First-principles data

monoclinic ordered Hf0.5Zr0.5Se1.5Te0.5 (Pm)
functional: DFT (LDA)
remark: doubtful
density of states within about 0.2 eV of the Fermi level: 0.156 states/eV per atom

orthorhombic ordered Hf0.5Zr0.5N (Pmmn)
functional: DFT-PBE
remark: doubtful: it includes the strain energy of another functional's geometry
energy of formation: -1.76 eV/atom

monoclinic potassium manganese sulfide KMnS2(001) (C2/c), 9.7-Å-thick slab
functional: DFT-PBE
remark: doubtful
surface energy: 0.52 J/m2

rhombohedral Ge2RhVTe6 (R3), isolated sheet, 1L nanosheet
functional: MACE-MPA-0 (machine-learned potential)
remark: doubtful: it includes the strain energy of another functional's geometry
energy of formation: -0.24 eV/atom

tin bismuth telluride SnBi2Te4, I substituting for Te (I_Te) (6-fold site) in a sheet, with 6.25% iodine
functional: B3LYP
computed widest gap near the Fermi level: 1.089 eV
computed gap between filled and empty levels: 0.000 eV

rhombohedral ordered PbSe0.2Te0.8(11-20) (R-3m), 9.0-Å-thick slab
functional: DFT-PBEsol
electron affinity: 3.94 eV

tetragonal tin silicide SnSi2(100) (I-4m2), 8.3 Å layer with hydrogen surface passivation
functional: DFT (LDA)
electron affinity: 3.79 eV

wurtzite ZnS
functional: DFT (r2SCAN)
computed band gap: 2.88 eV
observed: band gap 3.91 eV (2H, 2 K, gap at Gamma)

MoNiSi (F-43m), (110) surface, 5.9 Å film
functional: DFT-PBE
density of states within about 0.2 eV of the Fermi level: 0.796 states/eV per atom
spin polarisation near the Fermi level: 44.68 %
largest spin moment on one atom: 0.611 μB

Mg2Y Laves phase(10-10), 10.4-Å-thick slab
functional: DFT-PBEsol
density of states within about 0.2 eV of the Fermi level: 1.137 states/eV per atom

orthorhombic ordered Zr0.5Ti0.5Si2(110) (F222), 6.4-Å-thick slab
functional: DFT-PBE
surface energy: 1.96 J/m2

hexagonal ordered TiSi0.5Ge0.5 (P-6m2)
functional: DFT (r2SCAN)
remark: doubtful
density of states within about 0.2 eV of the Fermi level: 0.349 states/eV per atom

hexagonal tungsten molybdenum tantalum nitride WMo2TaN4 (P-6m2), neutral vacant N site (Va_N) (next to 3 Mo and 3 Ta), 32 atoms per supercell
functional: r2SCAN+SOC
density of states within about 0.4 eV of the Fermi level: 0.364 states/eV per atom

Ga4TeSe2S (P3m1)
functional: PBE+D3(BJ)
computed widest gap near the Fermi level: 0.321 eV
computed gap between filled and empty levels: 0.321 eV

LaYTa2O8 (P2), neutral La interstitial, 24-atom cell
functional: DFT-PBE
remark: doubtful: the moment doesn't fit the electron count, so bands are partly filled on this k-mesh
net spin moment of the cell: 0.583 μB
largest spin moment on one atom: 0.105 μB

TaAg3 (Pm-3m), (111) surface, 7.2 Å film
functional: DFT-PBE
work function: 4.36 eV